## TaW2Co2 in I4/mmm
DFT-LDA results
volume: 13.6 Å^3/atom

## In3Al4NAs6 in R3m
r2SCAN meta-GGA results
volume: 23.3 Å^3/atom

## CuBiH4 in Cmmm, 8 GPa
optB88-vdW results
volume: 10.2 Å^3/atom

## La2BiAlO6 in P4/mmm
r2SCAN meta-GGA results
volume: 14.1 Å^3/atom